Calculated properties

Mg4Pt2InAl (#187) was studied in r²SCAN, where its interband ε2 at 0.5 eV equals 23, its interband ε2 at 0.75 eV equals 26, its interband ε2 at 1 eV equals 19, its interband ε2 at 1.25 eV equals 11, its interband ε2 at 1.5 eV equals 10 and its interband ε2 at 2 eV equals 19.
Sr8IrGa2 (C2/m) was studied in r²SCAN, where its interband ε2 at 3 eV equals 6.9 and its interband ε2 at 5 eV equals 3.1.
Within r²SCAN, MgCu2In (#225) is found to have an interband ε2 at 0.5 eV of 27, an interband ε2 at 0.75 eV of 13, an interband ε2 at 1 eV of 4.7, an interband ε2 at 1.25 eV of 4.4, an interband ε2 at 1.5 eV of 5.6 and an interband ε2 at 2 eV of 35.
Within r²SCAN, Ta3Mo5 (P2/m) is found to have an interband ε2 at 3 eV of 23 and an interband ε2 at 5 eV of 20.
HfTiCSb (#187) was studied in r²SCAN, where its interband ε2 at 0.5 eV equals 48, its interband ε2 at 0.75 eV equals 34, its interband ε2 at 1 eV equals 29, its interband ε2 at 1.25 eV equals 26, its interband ε2 at 1.5 eV equals 27 and its interband ε2 at 2 eV equals 19.
Within r²SCAN, Y3Ag (P4/mmm) is found to have an interband ε2 at 3 eV of 8.4 and an interband ε2 at 5 eV of 4.6.
Within r²SCAN, Ca2ScGaO (#123) is found to have an interband ε2 at 3 eV of 9.1 and an interband ε2 at 5 eV of 5.1.
Within r²SCAN, Y3CuAg2 (P4/mmm) is found to have an interband ε2 at 0.5 eV of 62, an interband ε2 at 0.75 eV of 51, an interband ε2 at 1 eV of 28, an interband ε2 at 1.25 eV of 11, an interband ε2 at 1.5 eV of 6.9 and an interband ε2 at 2 eV of 6.1.
Ca2YInO (#123) was studied in r²SCAN, where its interband ε2 at 3 eV equals 8.0 and its interband ε2 at 5 eV equals 5.6.
TaP2 (C2/m) was studied in r²SCAN, where its interband ε2 at 0.5 eV equals 15, its interband ε2 at 0.75 eV equals 14, its interband ε2 at 1 eV equals 14, its interband ε2 at 1.25 eV equals 12, its interband ε2 at 1.5 eV equals 12 and its interband ε2 at 2 eV equals 14.
Sc4PtAgAu2 (R-3m) was studied in r²SCAN, where its interband ε2 at 3 eV equals 6.8 and its interband ε2 at 5 eV equals 9.4.
Within r²SCAN, Fe2Pt3Ag (P4/mmm) is found to have an interband ε2 at 3 eV of 15 and an interband ε2 at 5 eV of 5.9.